Crystal; Method; Computed smallest direct gap [eV]
chalcopyrite BeSiN₂; RPBE; 3.590